SrTiO$_3$ in non-crystalline form, reaction Ti-O + H2 → Ti-H + H-O of one molecule with one Ti-O bond, at one 1.8 Å bond picked as typical, with the attacked Ti bonded to 4 O, and the leaving O to 1 Ti and 4 Sr at angles of 83°, 86°, 106° and 120° to the bond by PBE0-D3(BJ) on r2SCAN+rVV10 geometries (remark: a learned potential made the glass; reducing the cations instead may be far more favourable; the attacked bond doesn't fully break) → computed E$_{LUMO}$ − E$_{HOMO}$ at Γ for the TS cell 5.17 eV, computed Γ-point band gap of the product supercell 5.11 eV
methylated silica glass (SiCOH) with equal numbers of methyl groups and Si atoms (simulation cell Si$_{22}$C$_{22}$O$_{33}$H$_{66}$), reaction Si-O + H2S → Si-SH + H-O of one molecule with one Si-O bond, at a typical Si–O–Si linkage of 133°, breaking bond 1.63 Å, target Si bonded to 3 O and 1 C, leaving O to 2 Si by PBE0-D3(BJ) on r2SCAN+rVV10 geometries (remark: the glass is a bond-switching model) → computed electronic gap of the cell at k = 0 before the gas molecule enters 7.60 eV, computed reactant-state energy gap of the cell at the Gamma point (molecule alongside) 6.49 eV, computed E$_{LUMO}$ − E$_{HOMO}$ at Γ for the TS cell 6.23 eV, computed Γ-point band gap of the product supercell 6.99 eV
CaMgSi$_2$O$_6$ in non-crystalline form, reaction Si-O + HF → Si-F + H-O of one molecule with one Si-O bond, single reaction site chosen for low E$_{product}$, 1.91 Å bond, first shell of attacked Si: 5 O, of leaving O: 2 Si and 1 Mg, θ at O = 93° and 138° relative to the bond by PBE0-D3(BJ) on r2SCAN+rVV10 geometries (remark: a learned potential made the glass; the molecule splits at another bond first) → computed Γ-point band gap of the product supercell 6.35 eV
amorphous Zr2Al2O7, reaction Al-O + HCl → Al-Cl + H-O of one molecule with one Al-O bond, at one 1.78 Å bond picked for a low transition state, with the attacked Al bonded to 4 O, and the leaving O to 1 Al and 2 Zr at angles of 93° and 104° to the bond by PBE0-D3(BJ) on r2SCAN+rVV10 geometries (remark: a learned potential made the glass; the molecule falls apart with no barrier; the attacked bond doesn't fully break) → computed Γ-point band gap of the product supercell 5.73 eV
In$_2$O$_3$ in non-crystalline form, reaction In-O + HCl → In-Cl + H-O of one molecule with one In-O bond, site: one bond selected for low TS energy, length: 2.33 Å, attacked In neighbours: 6 O, leaving O neighbours: 4 In, angles to the bond at O: 105°, 120°, 134° by PBE0-D3(BJ) on r2SCAN+rVV10 geometries (remark: a learned potential made the glass) → computed electronic gap of the cell at k = 0 before the gas molecule enters 2.91 eV
amorphous GeSe, reaction Ge-Se + H2O → Ge-OH + H-Se of one molecule with one Ge-Se bond, at one 2.43 Å bond picked for a low transition state, with the attacked Ge bonded to 2 Se and 2 Ge, and the leaving Se to 2 Ge at an angle of 94° to the bond by PBE0-D3(BJ) on r2SCAN+rVV10 geometries (remark: a learned potential made the glass; the highest of 2 saddles) → computed E$_{LUMO}$ − E$_{HOMO}$ at Γ for the TS cell 1.79 eV
Ta$_3$N$_5$ in non-crystalline form, reaction Ta-N + H2 → Ta-H + H-N of one molecule with one Ta-N bond, attack on Ta bonded to 6 N, cleaving one typical 2.18 Å bond to N that links 3 Ta, at 92° and 95° to that bond by PBE0-D3(BJ) on r2SCAN+rVV10 geometries (remark: a learned potential made the glass; the attacked bond doesn't fully break) → computed E$_{LUMO}$ − E$_{HOMO}$ at Γ for the TS cell 2.98 eV, computed Γ-point band gap of the product supercell 2.95 eV
InGaZnO$_4$ in non-crystalline form, reaction In-O + HCl → In-Cl + H-O of one molecule with one In-O bond, indium–oxygen bond of 2.09 Å taken as representative, attacked indium with 5 O neighbours, leaving oxygen bonded to 1 Ga, 1 Zn and 1 In at 102° and 137° to the bond by PBE0-D3(BJ) on r2SCAN+rVV10 geometries (remark: a learned potential made the glass; the molecule falls apart with no barrier; the attacked bond doesn't fully break) → computed Γ-point band gap of the product supercell 3.02 eV
Nb$_2$O$_5$ in non-crystalline form, reaction Nb-O + HBr → Nb-Br + H-O of one molecule with one Nb-O bond, for one 3.39 Å Nb–O bond chosen for its low-energy transition state, attacked Nb coordinated by 5 O, leaving O by 2 Nb, Nb–O–Nb angles 113° and 134° to that bond by PBE0-D3(BJ) on r2SCAN+rVV10 geometries (remark: a learned potential made the glass) → computed electronic gap of the cell at k = 0 before the gas molecule enters 5.05 eV
amorphous SiC:H dielectric whose H atomic fraction is 42% (represented by Si$_{40}$C$_{44}$H$_{60}$), reaction Si-H + HBr → Si-Br + H2 of one molecule with one Si-H bond, for one typical 1.48 Å Si–H bond, with the attacked Si bonded to 1 H, 1 C and 2 Si, and the leaving H to 1 Si by PBE0-D3(BJ) on r2SCAN+rVV10 geometries (remark: the glass is a bond-switching model; the molecule is no longer intact at the start) → computed reactant-state energy gap of the cell at the Gamma point (molecule alongside) 4.16 eV
amorphous SiBCN with 8% H (modelled as Si28B24N54C8H10), reaction Si-N + HBr → Si-Br + H-N of one molecule with one Si-N bond, at one 1.76 Å bond picked for a low transition state, with the attacked Si bonded to 4 N, and the leaving N to 1 H and 2 Si at angles of 123° and 123° to the bond by PBE0-D3(BJ) on r2SCAN+rVV10 geometries (remark: the glass is a bond-switching model; this glass's gap and easiest reactions may be those of defects) → computed electronic gap of the cell at k = 0 before the gas molecule enters 4.30 eV
glassy SiO_x at x = 1.5 (Si$_{44}$O$_{66}$ structural model), reaction Si-O + HCl → Si-Cl + H-O of one molecule with one Si-O bond, cleavage of one 1.66 Å bond selected for a low-lying TS, attacked Si coordinated to 3 O and 1 Si, departing O to 2 Si, bond angle 121° at that O by r2SCAN+rVV10 (remark: the glass is a bond-switching model; a higher saddle may lie on the way) → computed E$_{LUMO}$ − E$_{HOMO}$ at Γ for the TS cell 2.90 eV
ZrO$_2$ in non-crystalline form, reaction Zr-O + CH3OH → Zr-OCH3 + H-O of one molecule with one Zr-O bond, for one 2.01 Å Zr–O bond chosen for its low-energy transition state, attacked Zr coordinated by 7 O, leaving O by 2 Zr, Zr–O–Zr angle 150° by PBE0-D3(BJ) on r2SCAN+rVV10 geometries (remark: a learned potential made the glass) → computed electronic gap of the cell at k = 0 before the gas molecule enters 6.01 eV
amorphous LaAlO3, reaction La-O + H2 → La-H + H-O of one molecule with one La-O bond, at one 2.79 Å bond picked for a low transition state, with the attacked La bonded to 6 O, and the leaving O to 4 La at angles of 87°, 127° and 130° to the bond by PBE0-D3(BJ) on r2SCAN+rVV10 geometries (remark: a learned potential made the glass) → computed electronic gap of the cell at k = 0 before the gas molecule enters 6.04 eV, computed reactant-state energy gap of the cell at the Gamma point (molecule alongside) 6.10 eV
amorphous Y2O3, reaction Y-O + HBr → Y-Br + H-O of one molecule with one Y-O bond, at one 2.45 Å bond picked as typical, with the attacked Y bonded to 7 O, and the leaving O to 4 Y at angles of 88°, 91° and 141° to the bond by PBE0-D3(BJ) on r2SCAN+rVV10 geometries (remark: a learned potential made the glass) → computed electronic gap of the cell at k = 0 before the gas molecule enters 5.98 eV
La$_2$Si$_2$O$_7$ in non-crystalline form, reaction Si-O + HBr → Si-Br + H-O of one molecule with one Si-O bond, at one typical 1.63 Å bond of the attacked SiO4 unit, leaving O shared by 1 Si and 2 La, its other bonds at 103° and 134° to this one by r2SCAN+rVV10 (remark: a learned potential made the glass; the molecule splits at another bond first) → computed Γ-point band gap of the product supercell 4.78 eV
MgSiO$_3$ in non-crystalline form, reaction Si-O + HBr → Si-Br + H-O of one molecule with one Si-O bond, at one typical 1.73 Å bond of the attacked SiO4 unit, leaving O shared by 2 Si and 1 Mg, its other bonds at 120° and 132° to this one by r2SCAN+rVV10 (remark: a learned potential made the glass) → computed electronic gap of the cell at k = 0 before the gas molecule enters 4.24 eV
amorphous SnO2, reaction Sn-O + H2O → Sn-OH + H-O of one molecule with one Sn-O bond, at one 2.04 Å bond picked as typical, with the attacked Sn bonded to 7 O, and the leaving O to 3 Sn at angles of 109° and 133° to the bond by r2SCAN+rVV10 (remark: a learned potential made the glass) → computed electronic gap of the cell at k = 0 before the gas molecule enters 1.05 eV, computed reactant-state energy gap of the cell at the Gamma point (molecule alongside) 1.05 eV, computed E$_{LUMO}$ − E$_{HOMO}$ at Γ for the TS cell 1.05 eV, computed Γ-point band gap of the product supercell 0.95 eV
densified a-SiO$_2$, reaction Si-O + HCl → Si-Cl + H-O of one molecule with one Si-O bond, one typical bond, r = 1.62 Å, θ(Si–O–Si) = 139°, nearest neighbors of attacked Si: 4 O, of leaving O: 2 Si by PBE0-D3(BJ) on r2SCAN+rVV10 geometries (remark: the glass is a bond-switching model) → computed electronic gap of the cell at k = 0 before the gas molecule enters 8.25 eV, computed reactant-state energy gap of the cell at the Gamma point (molecule alongside) 7.42 eV
CH$_2$-bridged OSG (SiCOH) with CH$_2$ at 25% of the bridging sites (modeled as Si$_{32}$C$_{16}$O$_{48}$H$_{32}$), reaction Si-C + HBr → Si-Br + H-C of one molecule with one Si-C bond, one typical bond, r = 1.85 Å, θ(Si–C–X) = 109°/109°/110°, nearest neighbors of attacked Si: 2 O and 2 C, of leaving C: 2 H and 2 Si by PBE0-D3(BJ) on r2SCAN+rVV10 geometries (remark: the glass is a bond-switching model) → computed electronic gap of the cell at k = 0 before the gas molecule enters 7.13 eV, computed reactant-state energy gap of the cell at the Gamma point (molecule alongside) 7.19 eV, computed E$_{LUMO}$ − E$_{HOMO}$ at Γ for the TS cell 6.09 eV, computed Γ-point band gap of the product supercell 7.06 eV
organosilicate glass (SiCOH) with one methyl group to three Si (modelled as Si30C10O55H30), reaction Si-O + CH3OH → Si-OCH3 + H-O of one molecule with one Si-O bond, at one 1.63 Å bond picked for a low product, with the attacked Si bonded to 3 O and 1 C, and the leaving O to 2 Si at an angle of 151° to the bond by r2SCAN+rVV10 (remark: the glass is a bond-switching model) → computed electronic gap of the cell at k = 0 before the gas molecule enters 6.20 eV, computed reactant-state energy gap of the cell at the Gamma point (molecule alongside) 5.23 eV, computed E$_{LUMO}$ − E$_{HOMO}$ at Γ for the TS cell 5.59 eV, computed Γ-point band gap of the product supercell 5.93 eV
Zn$_2$SiO$_4$ in non-crystalline form, reaction Zn-O + HF → Zn-F + H-O of one molecule with one Zn-O bond, attack at Zn in 4-fold O coordination, breaking a typical 2.09 Å bond to O, which has 1 Si and 3 Zn nearest neighbors and bond angles of 89°, 104° and 121° with that bond by PBE0-D3(BJ) on r2SCAN+rVV10 geometries (remark: a learned potential made the glass) → computed electronic gap of the cell at k = 0 before the gas molecule enters 4.84 eV
TiSi$_2$O$_6$ in non-crystalline form, reaction Si-O + NH3 → Si-NH2 + H-O of one molecule with one Si-O bond, at one typical 1.6 Å bond of the attacked SiO4 unit, leaving O shared by 1 Si and 2 Ti, its other bonds at 100° and 151° to this one by PBE0-D3(BJ) on r2SCAN+rVV10 geometries (remark: a learned potential made the glass) → computed electronic gap of the cell at k = 0 before the gas molecule enters 5.79 eV, computed reactant-state energy gap of the cell at the Gamma point (molecule alongside) 5.58 eV
Al$_2$SiO$_5$ in non-crystalline form, reaction Al-O + HBr → Al-Br + H-O of one molecule with one Al-O bond, attack on Al bonded to 4 O, cleaving one typical 1.81 Å bond to O that links 3 Al, at 110° and 115° to that bond by PBE0-D3(BJ) on r2SCAN+rVV10 geometries (remark: a learned potential made the glass; the attacked bond doesn't fully break; the search may have missed a lower form) → computed Γ-point band gap of the product supercell 6.13 eV